Calculated properties

Compound & Space group & System & Theory & Remark & Result \\
\hline
Al centre with 2 N(CH$_{3}$)$_{2}$ groups adsorbed at the Al/Sc-terminated (111) face of Al$_{3}$Sc & - & - & rev-vdW-DF2 & - & net Bader charge of the adsorbate -0.27 e; adsorption-induced work function shift Δφ for a surface area of 1.16 nm² per adsorbate -0.51 eV; highest harmonic wavenumber of the adsorbate 3022 cm^-1 \\
hydroxylated α-Al2O3(0001), with 15.3 bridging OH per nm² & - & reaction O-H* + SiHCl3 → O-SiHCl2* + HCl (first ligand exchange), 1.37 nm² cell & transition-state theory on ωB97M-V//r²SCAN+rVV10 & r2SCAN+rVV10 missed its lab check on barriers & log10 of the rate coefficient in s⁻¹ for crossing the barrier out of the adsorbed state at 300 °C 7.1; log10 of the rate coefficient in s⁻¹ for crossing the barrier out of the adsorbed state at 400 °C 7.8 \\
gas-phase ion-pair formation e⁻ + iPrNH2 → iPr⁺ + NH2⁻ + e⁻ & - & parent molecule: isopropylamine & PBE0-D3(BJ)//ωB97X-D3(BJ) & not checked against measurements & E$_{th}$ (thermochemical, 0 K) 10.28 eV \\
indium gallium zinc oxide (InGaZnO$_{4}$) & P2/m & defect pair of a Ga-on-Zn antisite defect and the Zn vacancy (Ga$_\text{Zn}$–V$_\text{Zn}$), Ga and Zn ordered in rows, charge -1, atom: Ga with 5 O at 1.88 to 2.03 Å, part of the defect & HSE06 ΔSCF on r²SCAN geometries & such values missed their lab check, which had only other elements & E$_{B}$(Ga 2p) − E$_{B}$(Ga 2p, perfect crystal) -0.24 eV \\
the gas-phase dissociative electron attachment e⁻ + CCl2Br → CCl2 + Br⁻ & - & - & B2GP-PLYP-D3(BJ)//ωB97X-D3(BJ) & not checked against measurements & E$_{th}$ (thermochemical, 0 K) -0.97 eV \\
phosphorus impurity at the CSL Σ5 (210)[001] symmetric tilt boundary in fcc rhodium & - & solute coverage of one atom per 0.81 nm² & RPBE & only its sign in r2SCAN was checked against measurements & Rice-Wang strengthening energy per solute atom (positive = strengthening, negative = embrittling), solute in its most stable site on either fracture surface -0.59 eV \\
amorphous HfO2 with 6.7 OH per nm² & - & reaction O-H* + HfCp(NMe2)3 → O-Hf(C5H5)(NMe2)2* + HNMe2 (HfCp(NMe2)3 = (cyclopentadienyl)tris(dimethylamido)hafnium) at a full inhibitor layer of (dimethylamino)trimethylsilane (bound by SiMe3(NMe2) + H* → SiC3H9* + C2H7N; 2.5 per nm²), 1.19 nm² cell, gas at 10 Pa & transition-state theory on r²SCAN+rVV10 & not checked against measurements; a surface atom is drawn up, over an unknown barrier; an unconfirmed saddle; one patch of a glass that a learned potential made; with estimated vibrations & Arrhenius E$_{a}$ of the reaction from the adsorbed state at 250 °C 2.00 eV; log10 A (s⁻¹), reaction from the adsorbed state, 250 °C 8.1; log10(k/s⁻¹) from the adsorbed state at 250 °C -11.2; log k$_{b}$ (base 10, backward reaction, s⁻¹) at 250 °C 6.4; base-10 logarithm of the reactive sticking coefficient, 250 °C -23.1 \\
neutral Ru atom interacting with a neutral Pb atom in vacuum & - & lowest-energy state found, zero impact parameter, as a function of c.m. collision energy & scalar-relativistic PBE0 & not checked against measurements; lacks spin-orbit coupling, which matters here & turning-point distance for a collision energy of 1 eV 2.020 Å; turning-point distance for a collision energy of 3 eV 1.931 Å; turning-point distance for a collision energy of 10 eV 1.760 Å; turning-point distance for a collision energy of 30 eV 1.538 Å; turning-point distance for a collision energy of 100 eV 1.259 Å \\